{"formula": "amorphous InGaZnO₄ generated with a cooling rate of 3 K/ps", "case": "O atom (bonded to 2 In, 1 Ga and 1 Zn at 1.94 to 2.35 Å), quenched, defect-free, sample ID 5", "xc": "LAK on r2SCAN geometries", "remark": "such values missed their lab check; a learned potential made the glass", "¹⁷O C_Q [MHz]": 2.36}